DFT results

With r²SCAN, we obtain for the Ge_{Ti} defect in δ′-Ti2N (1 in 20) a near-Fermi-level density of states (DOS, window half-width ≈ 0.4 eV) of 0.521 states/eV per atom.
With r²SCAN, we obtain for Sn3AsTe2 [P-1] a near-Fermi-level density of states (DOS, window half-width ≈ 0.4 eV) of 0.403 states/eV per atom.
With r²SCAN, we obtain for the Vac_{Rh}^0 defect in CaRhGe2 [C2/m] (32-atom cell) a near-Fermi-level density of states (DOS, window half-width ≈ 0.4 eV) of 0.445 states/eV per atom.
Calculations on a neutral Al-on-Cr antisite in Nb2Cr3Al [R-3m] (24-atom cell) with HSE06 yield a near-Fermi-level density of states (DOS, window half-width ≈ 0.4 eV) of 0.515 states/eV per atom.
With HISS, we obtain for B substituting for C (next to 3 V and 3 Zr) in Zr3VIn2C2 [P3m1] (1 in 8) (remark: doubtful: the cells may be in different spin or electronic states, so their differences needn't come from the stated change) a near-Fermi-level density of states (DOS, window half-width ≈ 0.4 eV) of 0.228 states/eV per atom and a net μ_spin per cell of 3.848 Bohr magnetons.
With r²SCAN, we obtain for S substituting for Se (8-fold site) in Pd3Se2 [Cmcm] (1 in 12) a near-Fermi-level density of states (DOS, window half-width ≈ 0.4 eV) of 0.591 states/eV per atom.
Calculations on the Sb_{Al} defect in theta-Al2Cu [I4/mcm] (25% Sb) with TM yield a near-Fermi-level density of states (DOS, window half-width ≈ 0.4 eV) of 0.316 states/eV per atom.
Calculations on TiMoAg3Al3 [Pmmm] with r²SCAN yield a near-Fermi-level density of states (DOS, window half-width ≈ 0.4 eV) of 0.654 states/eV per atom.